Calculated properties

According to PBEsol, rhombohedral Ni₆Al (R-3) has a magnetic moment of 0.14 μB per atom.

According to r²SCAN, tetragonal Hf₄ZrN₄ (I4/m) has a volume of 13.0 Å³ per atom.

According to SCAN, orthorhombic Sc₂MnNi₂ (Immm) (remark: not the ground state) has a density of states within about 0.2 eV of the Fermi level of 0.733 states/eV per atom, a spin polarisation near the Fermi level of -7.44 % and a largest spin moment on one atom of 3.805 μB.

At the HSE06 level, tetragonal CrPt₁₂Zn₃ (P4/mmm) (biaxial ε∥ = -1.5%, (001) plane) shows a density of states within about 0.4 eV of the Fermi level of 0.585 states/eV per atom, a spin polarisation near the Fermi level of 4.64 %, a largest spin moment on one atom of 3.083 μB, an energy relative to the unstrained cell of 5.783 meV/atom and a mean in-plane stress, positive in tension of -4.590 GPa.